Calculations on the reaction Si-H + NH3 → Si-NH2 + H2 of one molecule with one Si-H bond in amorphous hydrogenated silicon carbide (a-SiC:H) containing 42 at.% hydrogen (Si₄₀C₄₄H₆₀ model) (at one 1.49 Å bond picked for a low transition state, with the attacked Si bonded to 1 H and 3 C, and the leaving H to 1 Si, with the molecule beside it, before it reacts) with r2SCAN+rVV10 (remark: the glass is a bond-switching model) yield a d(Si–H) between the attacked and leaving atoms of 1.49 angstrom, an internuclear distance r between the attacked silicon and the nitrogen of the attacking molecule of 3.84 angstrom, a separation between the incoming molecule's N and the transferred H of 1.02 angstrom and a H···H separation (leaving atom to transferred atom) of 3.80 angstrom.
With r2SCAN+rVV10, we obtain for the reaction Si-H + CH3OH → Si-OCH3 + H2 of one molecule with one Si-H bond in amorphous Si₃₆N₂₂C₂₈H₅₄ (SiCN:H, [H] = 39 at.%) (at one 1.49 Å bond picked as typical, with the attacked Si bonded to 1 H, 2 N and 1 C, and the leaving H to 1 Si, with the molecule beside it, before it reacts) (remark: the glass is a bond-switching model) a d(Si–H) between the attacked and leaving atoms of 1.49 angstrom, an internuclear distance r between the attacked silicon and the oxygen of the attacking molecule of 4.09 angstrom, a separation between the incoming molecule's O and the transferred H of 0.98 angstrom and a H···H separation (leaving atom to transferred atom) of 4.57 angstrom.